Task: estimate the LDA result for I replacing Se (I_Se) (site 5 of 6) in TaW3S2Se6 (space group Pm) (1-in-12 replacement).
Answer: mean density of states in a window of roughly ±0.4 eV centred on EF 0.321 states/eV per atom